{"compound": "CuI, doped with 10^15.1 cm⁻³ Zn and 10^15 cm⁻³ Cd, grown at 350 °C with anion share 1", "method": "HSE (33% exact exchange) with PBEsol spin-orbit shift", "acceptor level [eV]": 0.150}
{"compound": "4H-SiC, doped with 10^18.3 cm⁻³ Al, grown at 1350 °C with anion share 0.6 and 10^−1 bar of hydrogen", "method": "HSE06 with charged-cell correction", "remark": "hydrogen from H2 or its compound with the anion, whichever gives it the lower chemical potential", "acceptor level [eV]": 0.213}
{"compound": "InAs-based alloy (GaAs fraction: 47%, dopant: Be, doping level: 10^18.55/cm³, growth temp.: 750 °C, anion share: 0.7)", "method": "HSE (33% exact exchange) with PBEsol spin-orbit shift", "acceptor level [eV]": 0.0178}
{"compound": "SnS doped with sodium (10^19.46 cm⁻³) and lead (10^19.4 cm⁻³) at a growth temperature of 200 °C and an anion share of 1", "method": "HSE (33% exact exchange)", "acceptor level [eV]": 0.00140}
{"compound": "CuGaSe2 grown in a hydrogen ambient (10^−2 bar, 350 °C, anion share 1, Cu share 1) with Li at a doping level of 10^18.5 cm⁻³ and given a post-growth anneal at 350 °C", "method": "Our DFT code (r2SCAN)", "acceptor level [eV]": 0.0408, "log10 of the compensating charge per cm³": 16.64, "supersaturation [eV]": -0.379}
{"compound": "AlN with 20% GaN, doped with 10^16.2 cm⁻³ Mg, grown at 950 °C with anion share 1 and 10^0 bar of hydrogen, annealed at 800 °C", "method": "VASP (PBEsol with hybrid band edges)", "remark": "hydrogen from H2 or its compound with the anion, whichever gives it the lower chemical potential", "acceptor level [eV]": 1.08}
{"compound": "CuScO2:Mg ([Mg] = 10^17.5 cm⁻³, growth temperature 550 °C, anion share 0.8, Cu share 1)", "method": "HSE06 with PBEsol spin-orbit and vibrational shifts", "acceptor level [eV]": 0.256}
{"compound": "crystal of SnSe grown at anion share 1 and a temperature of 700 °C, with sodium doping of 10^20.3 per cm³", "method": "HSE (33% exact exchange)", "acceptor level [eV]": 0.00300}